Computed values

crystal	case	theory	remark	result
otherwise clean Si(001)-2×1, with one Ge atom just under the site	reaction GeH3* → GeH2* + H* (decomposition of an adsorbed fragment; the group's H moves to a surface Si atom that is two bonds from its site, and its Ge atom bonds to a surface Si atom that is three or more bonds from its site) at the two atoms of one dimer (Si-GeH3 and Si-H), 2.36 nm² cell	rev-vdW-DF2//r²SCAN+rVV10	not checked against measurements	ΔEr to the product at the lowest-energy site found -0.99 eV
bare Mo(110)	reaction Ru(EtCp)2 → Ru(EtCp)* + EtCp* (Ru(EtCp)2 = bis(ethylcyclopentadienyl)ruthenium), 1.12 nm² cell	rev-vdW-DF2//r²SCAN+rVV10	not checked against measurements	ΔEr for forming the adsorbed products from the non-interacting reactants, with the surface annealed -3.89 eV
reaction cyclo[C(CHCH2)CCHCHCH]* → cyclo[C(CH)CCHCHCH]* + CH2* on Si-terminated IrSi(011) (axes b < a < c)	-	r²SCAN+rVV10//rev-vdW-DF2	not checked against measurements	ΔE of reaction with adsorbates at infinite separation 0.31 eV
dissociation of adsorbed CH3CH2CH2CH3 into adsorbed CH3CH2CH2CH2 and H on the N/Ti-terminated TiN(100) surface	-	r²SCAN+rVV10//rev-vdW-DF2	not checked against measurements	ΔE of reaction with adsorbates at infinite separation 0.83 eV